[HSE06 ΔSCF on r2SCAN geometries] amorphous In-Ga-Zn-O (In:Ga:Zn = 1:4:1), Ga atom (with a share of the trapped electrons; neighbours O at 1.88, 1.94 and 1.96 Å; nearest metal Ga at 2.59 Å; 1.41 Å from the defect) at an O vacancy (charge 0; the missing O was bonded to 3 Ga and 1 Zn; nearest metals Ga at 1.4 Å, Ga at 1.8 Å, Ga at 2.4 Å, Zn at 2.5 Å and Ga at 3.7 Å) (remark: not checked against measurements; a learned potential made the glass): Ga 2p binding energy relative to the average for gallium in the defect-free film = -0.81 eV
[HSE06 ΔSCF on r2SCAN geometries] non-crystalline Ga2O3, Ga atom (with a share of the trapped electrons; neighbours O at 1.92, 2.03, 2.10 and 2.14 Å; nearest metal Ga at 2.52 Å; 2.58 Å from the defect) at an O vacancy holding one H (charge -1; as H on metal; the missing O was bonded to 3 Ga; nearest metals Ga at 2.0 Å, Ga at 2.0 Å, Ga at 2.6 Å, Ga at 2.7 Å and Ga at 3.0 Å) (remark: not checked against measurements; a learned potential made the glass; metals trap two of the electrons; without the cell's charged background, about 0.2 eV higher per unit of positive charge): Ga 2p binding energy relative to the average for gallium in the defect-free film = -0.35 eV